Simulation summary

According to r2SCAN+rVV10, rutile TiO2 has a crystallographic density Dx of 4.28 g/cc, an energy above the lowest-energy combination of other phases of 9 meV/atom and an atomization energy per atom of 6.91 eV/atom. Experiment gives it a density of 4.26 g/cm³ (rutile, specific gravity) and a cohesive energy of 458 kcal/mol (rutile).
At the LDA level, the ZrN-gated HfO2/SiO2 bilayer (2.3 nm/0.7 nm) containing 1 cap-plane Ti and 3 second-plane O atoms plus 3 oxygen-plane and 4 contact-plane vacancies shows a gate-source threshold voltage of -0.184 V, a log₁₀ of the gate dielectric leakage of -3.84 A/cm², an effective work function of 4.03 eV and a W_sep of 6.66 J/m2.
At the r2SCAN+rVV10 level, Ga2Al3Ge3Te4 (space group R-3m) shows an exfoliation energy of 16.8 meV/Å².
According to r²SCAN, orthorhombic Zr2Pt2GaSb (space group Pmc21) has a formation enthalpy of -0.94 eV/atom.
According to r2SCAN+rVV10, the (1 0 1) surface plane of tetragonal MoN2 (space group I-42d) has a surface energy of 0.81 J/m2.
At the PBEsol level, TiN: the TiN(001) surface with 1 Cl, 1 O and 1 Ti added, structure 81bd7a shows a relative energy (starting structure = 0) of -0.32 eV.
At the r²SCAN level, orthorhombic Cu2InNbSe4 (space group Ama2) shows a crystallographic density Dx of 5.12 g/cc, an energy above the lowest-energy combination of other phases of 91 meV/atom and an atomization energy per atom of 3.92 eV/atom.
According to r²SCAN, hexagonal ThUGa3Al3 (space group P-6m2) has a magnetic moment of 0.00 Bohr magnetons per atom.
According to PBE, SrAgGe (space group Pnma) has a cell volume per atom of 24.6 Å³ per atom.
At the r2SCAN+rVV10 level, orthorhombic BaLu2Te4 (space group Pnma) shows a formation enthalpy of -1.75 eV/atom.
According to HSE06, monoclinic TlAlSi3P4 (space group Cm) has a calculated band gap of 1.05 eV.
According to r²SCAN, triclinic CaSn(BO2)(BO3) (space group P1) (spin-unpolarized) has a crystallographic density Dx of 3.33 g/cc and an atomization energy per atom of 5.94 eV/atom.